Q: What does DFT-HSE06 give for YAlS3 (Ama2)?
A: The computed layer band gap is 3.51 eV.

Task: estimate the DFT-HSE06 result for YSeBr (Pmmn).
Answer: computed layer band gap 3.35 eV

Q: What does DFT-HSE06 give for CdC4N2H4Cl2 (C2/m)?
A: The computed layer band gap is 3.39 eV.

Q: What does r2SCAN+rVV10 give for Nb2NiSe6 (C2/m)?
A: The computed layer band gap is 0.00 eV.